O-site vacancy in 5:1 In:Ti amorphous oxide (cation atomic ratio), mean over sites by HISS + transition-state theory with r²SCAN prefactors (remark: a learned potential made the glass; not checked against measurements) -> log10 of the lowest-barrier hop's rate per second (charge +2, the vacancy moves, at 100 °C) 5.0, log10 of the lowest-barrier hop's rate per second (charge +2, the vacancy moves, at 250 °C) 7.2
interstitial O in amorphous In-Ga-O with an In/Ga atomic ratio of 1/1, mean over sites by HSE06 + transition-state theory with r²SCAN prefactors (remark: a learned potential made the glass; not checked against measurements; it may sooner change its charge at most sites; a lower hop is often missed) -> log10 of the lowest-barrier hop's rate per second (charge 0, the O-O bond passes to another pair of O, at 100 °C) -3.8, log10 of the lowest-barrier hop's rate per second (charge 0, the O-O bond passes to another pair of O, at 250 °C) 1.0, log10 of the lowest-barrier hop's rate per second (charge 0, the O-O bond passes to another pair of O, at 400 °C) 3.7
oxygen vacancy in amorphous indium–gallium–zinc oxide (In:Ga:Zn atomic ratio 3:2:1), mean over sites by HISS + transition-state theory with r²SCAN prefactors (remark: a learned potential made the glass; not checked against measurements; leaves out hops that are too fast for the theory, which lowers the mean) -> log10 of the lowest-barrier hop's rate per second (charge +2, the vacancy moves, at 100 °C) 3.3
interstitial F in amorphous In-Ga-Zn oxide (In:Ga:Zn = 2:1:2), mean over sites by r²SCAN + transition-state theory (remark: a learned potential made the glass; not checked against measurements; a lower hop is often missed; one hop doesn't show how mobile it is) -> log10 of the lowest-barrier hop's rate per second (charge -1, F moves to another place, at 100 °C) 2.6, log10 of the lowest-barrier hop's rate per second (charge -1, F moves to another place, at 250 °C) 5.6, log10 of the lowest-barrier hop's rate per second (charge -1, F moves to another place, at 400 °C) 7.2
interstitial molecular H2 in amorphous In-Ga-Zn-O with In:Ga:Zn of 3:1:1, mean over sites beside voids by DD-PBE0 + transition-state theory with r²SCAN prefactors (remark: a learned potential made the glass; not checked against measurements) -> log10 of the lowest-barrier hop's rate per second (charge 0, H2 moves to another place, at 100 °C) -1.8, log10 of the lowest-barrier hop's rate per second (charge 0, H2 moves to another place, at 250 °C) 2.2, log10 of the lowest-barrier hop's rate per second (charge 0, H2 moves to another place, at 400 °C) 4.4